DFT results

Task: estimate the DFT (r2SCAN) result for the RuIr4 (110) surface [I4/m, #87] (17.1 Å film).
Answer: mean NN distance 2.643 angstrom, film thickness measured between the outermost atomic centers 15.93 angstrom and minimum distance between any two atoms 2.564 angstrom

Q: What does DFT (PBEsol) give for the MnNi3 (100) surface [I4/mmm, #139] (8.8 Å film)?
A: The mean NN distance is 2.431 angstrom, the film thickness measured between the outermost atomic centers is 7.166 angstrom and the minimum distance between any two atoms is 2.390 angstrom.

Q: What does hybrid DFT (HSE06) give for the CsHgInCl6 (11-20) surface [P312, #149] (6.8 Å film)?
A: The mean NN distance is 2.530 angstrom, the film thickness measured between the outermost atomic centers is 7.151 angstrom and the minimum distance between any two atoms is 2.327 angstrom.

Q: What does hybrid DFT (HSE06) give for the Mg3WO6 (010) surface [P21/c, #14] (10.6 Å film)?
A: The mean NN distance is 1.906 angstrom, the film thickness measured between the outermost atomic centers is 10.42 angstrom and the minimum distance between any two atoms is 1.774 angstrom.

Q: What does DFT (r2SCAN) give for the beta-PtO2 (110) surface (15.9 Å film)?
A: The mean NN distance is 1.998 angstrom, the film thickness measured between the outermost atomic centers is 15.32 angstrom and the minimum distance between any two atoms is 1.985 angstrom.

Q: What does hybrid DFT (HSE06) give for the YAgSnTe3 (100) surface [P21/m, #11] (8.5 Å film)?
A: The mean NN distance is 2.895 angstrom, the film thickness measured between the outermost atomic centers is 8.831 angstrom and the minimum distance between any two atoms is 2.801 angstrom.

Task: estimate the DFT (PBEsol) result for the HgBiAs (11-20) surface [R3m, #160] (8.0 Å film).
Answer: mean NN distance 2.774 angstrom, film thickness measured between the outermost atomic centers 7.128 angstrom and minimum distance between any two atoms 2.581 angstrom

Q: What does DFT (r2SCAN) give for the SrPtGa3 (100) surface [I4mm, #107] (13.1 Å film)?
A: The mean NN distance is 2.669 angstrom, the film thickness measured between the outermost atomic centers is 11.34 angstrom and the minimum distance between any two atoms is 2.496 angstrom.

Task: estimate the DFT (r2SCAN) result for the V3Ir (110) surface [Fm-3m, #225] (8.4 Å film).
Answer: mean NN distance 2.519 angstrom, film thickness measured between the outermost atomic centers 6.255 angstrom and minimum distance between any two atoms 2.483 angstrom

Q: What does DFT (r2SCAN) give for the LaPtGe2 (001) surface [Cmcm, #63] (8.8 Å film)?
A: The mean NN distance is 2.660 angstrom, the film thickness measured between the outermost atomic centers is 6.937 angstrom and the minimum distance between any two atoms is 2.449 angstrom.

Q: What does r2SCAN+D3(BJ) give for a two-dimensional crystal of Nb2Sn3S6Se4 [Cm, #8] (2 layers)?
A: The mean NN distance is 2.510 angstrom, the thickness between the outermost atoms is 9.159 angstrom and the mean layer spacing is 5.957 angstrom.

Task: estimate the DFT (r2SCAN) result for the TiTaCo2 (110) surface [P4/mmm, #123] (8.0 Å film).
Answer: mean NN distance 2.480 angstrom, film thickness measured between the outermost atomic centers 6.410 angstrom and minimum distance between any two atoms 2.390 angstrom